First-principles data

SnWZr2 (F-43m) was studied in r2SCAN meta-GGA, where its formation energy equals 0.06 eV per atom.

RuNi2CaB2 (P6/mmm) was studied in r2SCAN meta-GGA, where its formation energy equals -0.39 eV per atom.

Ta5USi3 (Fmmm) was studied in DFT (PBE), where its formation energy equals -0.43 eV per atom.

When BaO (Fm-3m) is measured, the formation enthalpy is -548 kJ/mol (298.15 K). Within r2SCAN+rVV10, NiAs-type barium oxide is found to have a formation energy of -2.82 eV per atom.

Within r2SCAN meta-GGA, ThCu2P2 (Pnma) is found to have a formation energy of -0.90 eV per atom.

KSbB2O6 (R-3) was studied in r2SCAN meta-GGA, where its formation energy equals -2.22 eV per atom.

Mo2BiLiO8 (I-4) was studied in r2SCAN+rVV10, where its formation energy equals -2.06 eV per atom.

Sr3P2N3 (Cmce) was studied in r2SCAN meta-GGA, where its formation energy equals -1.12 eV per atom.

Within r2SCAN meta-GGA, TiNiLi2O4 (Imma) is found to have a formation energy of -2.40 eV per atom.

Within r2SCANh, HfW2O8 (P213) is found to have a formation energy of -2.66 eV per atom.

ZrWCo4Ga2 (R-3m) was studied in r2SCAN meta-GGA, where its formation energy equals -0.27 eV per atom.

In the lab, CoSb2 (P21/c) shows a formation enthalpy of -54 kJ/mol (298 K). Within r2SCAN meta-GGA, monoclinic cobalt diantimonide is found to have a formation energy of -0.09 eV per atom.

TlCo2SbO6 (Cmcm) was studied in r2SCAN meta-GGA, where its formation energy equals -1.32 eV per atom.

Within r2SCAN meta-GGA, W2Sr2BaO9 (R-3m) is found to have a formation energy of -2.89 eV per atom.

Within r2SCAN meta-GGA, TaSnS2 (P63/mmc) is found to have a formation energy of -0.94 eV per atom.

Within r2SCAN+D4, Ag2BiTeI3 (Pm) is found to have a formation energy of -0.29 eV per atom.

Within r2SCAN+U+rVV10, CoTeO4 (I41md) is found to have a formation energy of -1.22 eV per atom.

Cu2Ni6Co9Y2 (C2/m) was studied in r2SCAN meta-GGA, where its formation energy equals -0.10 eV per atom.

Within r2SCAN+U, Mn2Cu3Na3O10 (Cm) is found to have a formation energy of -1.45 eV per atom.

Within r2SCAN meta-GGA, FeRuO3F2 (P-1) is found to have a formation energy of -1.67 eV per atom.

Within r2SCAN+rVV10, PdRb4C16Br6 (Cm) is found to have a formation energy of -0.61 eV per atom.

Within HSEsol, KAu3S2 (R-3m) is found to have a formation energy of -0.43 eV per atom.

Experimentally, TiBr3 (phase not stated) has a formation enthalpy of -548.5 kJ/mol (298 K). Within r2SCAN+rVV10, β-titanium tribromide is found to have a formation energy of -1.44 eV per atom.

FrFeSn2O6 (P2/c) was studied in r2SCAN+U, where its formation energy equals -1.82 eV per atom.

Hf5Cs2O11 (C2/m) was studied in r2SCANh, where its formation energy equals -3.37 eV per atom.

When RbI (Fm-3m) is measured, the formation enthalpy is -328 kJ/mol (298 K). rock-salt rubidium iodide (Fm-3m) was studied in r2SCAN+rVV10, where its formation energy equals -1.71 eV per atom.

Within r2SCAN+rVV10, Tl3NaCl4 (Pm-3m) is found to have a formation energy of -1.36 eV per atom.

BaNiAs2 (Cmcm) was studied in r2SCAN meta-GGA, where its formation energy equals -0.82 eV per atom.

Within DFT (PBE), cobalt monogermanide (P6/mmm) is found to have a formation energy of -0.21 eV per atom.

Within r2SCAN meta-GGA, lithium thiogallate (I-42d) is found to have a formation energy of -1.20 eV per atom.

In experiments on Ag3Sb (phase not stated), the formation enthalpy is -23 kJ/mol (298 K). Ag3Sb (I-43m) was studied in r2SCAN meta-GGA, where its formation energy equals 0.09 eV per atom.

Within HSE06 hybrid DFT, HfI2Cl (Amm2) is found to have a formation energy of -1.31 eV per atom.